4H-SiC (space group P63mc), Pt on Si's site, 4H polytype, charge -2, spin 1, on the hexagonal site of Si, about C3v symmetry, nucleus: C with 4 Si at 1.87 to 1.90 Å, 4.78 Å from the atom with the most spin, mean of 6 alike by PBEsol on HSE06 geometries (remark: the ground state is unsure; a mean over unlike nuclei or directions) => isotropic ¹³C hyperfine coupling constant 10.1 MHz, anisotropic ¹³C HFC A_aniso (A∥ = A_iso + 2A_aniso) 1.57 MHz, net spin within the atom's Voronoi cell 0.030 electrons